We ran PBE+D3(BJ) on Al3Ga2InP6 [Cm] (remark: doubtful: it includes the strain energy of another functional's geometry) and found that its excess enthalpy over a mechanical mixture of R3m GaAlP2 and R3m InAlP2 is -1.970 meV atom⁻¹.